First-principles data

formula	method	remark	log10 of the compensating charge concentration in cm⁻³
GaP:Be ([Be] = 10^17.3 cm⁻³, growth temperature 750 °C, anion share 0.45)	HSE (33% exact exchange) defect energies in mass action	an upper limit	12
Ga-doped (10^20.11 cm⁻³) GeSi with x_Si = 5% and a growth temperature of 650 °C	HSE (25% exact exchange in Si, 33% in Ge) defect energies with mass action	an upper limit	12
Ga-doped Ge (10^20.05 cm⁻³) grown at 750 °C	VASP (PBEsol with hybrid band edges)	-	12.85
ZnTe:P ([P] = 10^16.5 cm⁻³, growth temperature 700 °C, anion share 0.6)	VASP (PBEsol with hybrid band edges)	an upper limit	12
ZnTe, doped with 10^16.7 cm⁻³ Cu, grown at 925 °C with anion share 0.79	HSE (33% exact exchange) defect energies in mass action	an upper limit	12
Ge–45% Si alloy with gallium doping of 10^17.8 cm⁻³, grown at 600 °C under a hydrogen partial pressure of 10^−1 bar and post-annealed at 300 °C	our DFT code (r2SCAN)	an upper limit	12
Tl-doped Si (10^15.3 cm⁻³) grown at 900 °C	VASP (PBEsol with hybrid band edges)	an upper limit	12
GaSb:Be ([Be] = 10^18.4 cm⁻³, growth temperature 450 °C, anion share 0.55)	HSE (33% exact exchange) defect energies in mass action	an upper limit	12
GaAs:Mg ([Mg] = 10^17.9 cm⁻³, growth temperature 600 °C, anion share 0.5)	our DFT code (r2SCAN)	an upper limit	12
SnO, doped with 10^19.7 cm⁻³ Na, grown at 270 °C with anion share 1	our DFT code (r2SCAN)	an upper limit	12
InAs with 47% GaAs, doped with 10^18.1 cm⁻³ Zn, grown at 600 °C with anion share 0.55	our DFT code (r2SCAN)	an upper limit	12
Ga-doped Si (10^16.2 cm⁻³) grown at 450 °C	VASP (PBEsol)	an upper limit	12
GaAs–GaSb alloy (50% GaSb) doped with Zn to 10^19.3 cm⁻³ and grown at 550 °C at anion share 0.3	our DFT code (r2SCAN)	an upper limit	12
In-doped (10^15.4 cm⁻³) SiGe with x_Ge = 5% and a growth temperature of 700 °C	VASP (PBEsol)	an upper limit	12
WS2:Nb ([Nb] = 10^20.54 cm⁻³, growth temperature 1100 °C, anion share 0.6)	VASP (PBEsol with hybrid band edges)	an upper limit	12
nitrogen-doped MgTe containing 10 mol% ZnTe, with a dopant concentration of 10^15.6 cm⁻³, after growth in 10^0 bar of hydrogen at 300 °C and anion share 0.7	VASP (PBEsol)	an upper limit	12
WSe2–WS2 alloy (20% WS2) doped with Nb to 10^20.7 cm⁻³ and grown at 1100 °C at anion share 0.8	VASP (PBEsol with hybrid band edges)	an upper limit	12
Si, doped with 10^18 cm⁻³ B, grown at 650 °C	our DFT code (r2SCAN)	an upper limit	12
Cu2O:Li ([Li] = 10^16.1 cm⁻³, growth temperature 890 °C, anion share 1)	HSE06 defect energies in mass-action equilibrium	-	14.17
GaAs doped to 10^18.35 cm⁻³ with beryllium, grown at 575 °C in 10^−0.5 bar of hydrogen with the anion chemical potential a fraction 0.5 of the way from the anion-poor to the anion-rich limit, and subsequently annealed at 575 °C	VASP (PBEsol)	an upper limit	12
Ge with 50% Si, doped with 10^18.7 cm⁻³ B, grown at 900 °C	VASP (PBEsol with hybrid band edges)	an upper limit	12
Ge with 40% Si, doped with 10^19.6 cm⁻³ Ga, grown at 750 °C	VASP (PBEsol)	an upper limit	12
ZnO doped to 10^16 cm⁻³ with lithium, grown at 800 °C in 10^0 bar of hydrogen with the anion chemical potential a fraction 1 of the way from the anion-poor to the anion-rich limit, and subsequently annealed at 800 °C	VASP (PBEsol)	hydrogen from H2 or its compound with the anion, whichever gives it the lower chemical potential; an upper limit	12
aluminum-doped germanium with a dopant concentration of 10^19.75 cm⁻³, grown at 675 °C under a hydrogen partial pressure of 10^−1.5 bar and subsequently annealed at 675 °C	HSE (25% exact exchange in Si, 33% in Ge) defect energies with mass action	an upper limit	12